ZnP5S3 [P-1], gap: HSE06, wavelength: 589, thickness: 500 by an independent-particle absorption spectrum (r2SCAN+rVV10, shifted to HSE06's gap) → calculated height of the onset of absorption above the band gap 0.04 eV, refractive index at 589 nm 2.93, birefringence at 589 nm 0.594
SiBr2 [Pnma], gap: HSE06, wavelength: 282, thickness: 500 by an independent-particle absorption spectrum (r2SCAN, shifted to HSE06's gap) → calculated height of the onset of absorption above the band gap 0.00 eV, spread of the onset of absorption between polarisations 1.75 eV, absorption coefficient at 282 nm 6.14 per μm, limiting solar efficiency of a film 500 nm thick 9.2 %
SrAs [P-62m], gap: HSE06, wavelength: 589, thickness: 500 by an independent-particle absorption spectrum (r2SCAN+rVV10, shifted to HSE06's gap) → calculated height of the onset of absorption above the band gap 1.32 eV, refractive index at 589 nm 3.28, birefringence at 589 nm 1.303
anti-Ruddlesden–Popper Ba4As2O [I4/mmm] by an independent-particle absorption spectrum (r2SCAN, shifted to r2SCAN+rVV10's gap) → calculated height of the onset of absorption above the band gap 0.05 eV
NaNbTe2 [P63/mmc], gap: HSE06, wavelength: 1064, thickness: 500 by an independent-particle absorption spectrum (r2SCAN+rVV10, shifted to HSE06's gap) → calculated height of the onset of absorption above the band gap 0.34 eV, spread of the onset of absorption between polarisations 0.44 eV
Rb2ZnO2 [Cmcm], gap: HSE06, wavelength: 589, thickness: 500 by an independent-particle absorption spectrum (r2SCAN, shifted to HSE06's gap) → calculated height of the onset of absorption above the band gap 0.04 eV, refractive index at 589 nm 1.85, birefringence at 589 nm 0.182
Rb2TiAs2 [Ibam], gap: HSE06, wavelength: 589, thickness: 500 by an independent-particle absorption spectrum (r2SCAN+rVV10, shifted to HSE06's gap) → calculated height of the onset of absorption above the band gap 0.07 eV, spread of the onset of absorption between polarisations 0.91 eV, absorption coefficient at 589 nm 8.73 per μm, limiting solar efficiency of a film 500 nm thick 28.5 %, refractive index at 589 nm 2.70, birefringence at 589 nm 0.789
Cs2TeI4 [P4/mmm], gap: HSE06, wavelength: 589, thickness: 500 by an independent-particle absorption spectrum (r2SCAN+rVV10, shifted to HSE06's gap) → calculated height of the onset of absorption above the band gap 1.29 eV, spread of the onset of absorption between polarisations 2.02 eV, absorption coefficient at 589 nm 0.00 per μm, limiting solar efficiency of a film 500 nm thick 1.6 %, refractive index at 589 nm 2.28, birefringence at 589 nm 0.736